With RPBE//r²SCAN+rVV10, we obtain for the removal of one surface atom as SiF(g) on Si(100)-(2×1) with mixed OH/H termination (one OH and one H on every dimer, all OH on a common side of the row) in which 2.5 OH/nm² have been swapped for F (1.18 nm² cell) (remark: not checked against measurements; an upper bound) a removal energy (at the easiest site found, with any ligands taken from the surface) of 5.25 eV.